DFT results

Task: estimate the ωB97X-D3(BJ) result for the gas-phase ligand exchange Nb(CH3O)5 + AlH3 → NbH(CH3O)4 + AlH2(CH3O).
Answer: Nb-H distance (new bond in the first product) 1.77 Å, Nb-H Mayer bond order (new bond in the first product) 0.95, Hirshfeld charge on the Nb in the first product 0.90 e, Al-O distance (new bond in the second product) 1.69 Å, Al-O Mayer bond order (new bond in the second product) 1.17 and Hirshfeld charge on the Al in the second product 0.56 e

Task: estimate the ωB97X-D3(BJ) result for the transition state of the gas-phase insertion NbH3Cp2 + SiH2 → NbH2(SiH3)Cp2 (singlet-state reaction).
Answer: Nb-H distance (breaking bond) 1.88 Å, Nb-H Mayer bond order (breaking bond) 0.45, Nb-Si distance (forming bond) 2.90 Å, Nb-Si Mayer bond order (forming bond) 0.63, Si-H distance (forming bond) 1.63 Å and Si-H Mayer bond order (forming bond) 0.50